Computed values

hexagonal LaAlSn [P-6m2, No. 187] was studied in SCAN, where its formation energy equals -0.68 eV per atom.
Within hybrid DFT (HSE06), cubic Ca6HfSe2S6 [Fm-3m, No. 225] is found to have a formation energy of -2.18 eV per atom.
monoclinic V3CoIr2 [C2/m, No. 12] was studied in RPA@r2SCAN, where its formation energy equals -0.40 eV per atom.
Within GAM, triclinic ordered Pt5Si0.5Ge0.5 [P-1, No. 2] (remark: doubtful: it includes the strain energy of another functional's geometry) is found to have a formation energy of -0.24 eV per atom.
trigonal K2ZrF6 (potassium hexafluorozirconate) [P-31m, No. 162] was studied in hybrid DFT (HSE06), where its formation energy equals -3.55 eV per atom.
HfTi5C3N3 [P4mm] was studied in DFT (PBEsol), where its formation energy equals -1.41 eV per atom.
Within DFT (r2SCAN), hexagonal Ca3AuAl3Si2 [P-62m, No. 189] is found to have a formation energy of -0.61 eV per atom.
tetragonal Al4N2PAs [I-42m, No. 121] was studied in hybrid DFT (HSE06), where its formation energy equals -0.72 eV per atom.